DFT (PBE) run on VGe3 (space group Pm-3n), -1.5% axial strain in the [111] direction (remark: doubtful) finished: electron spin polarization in an energy window around E_F = -36.82 %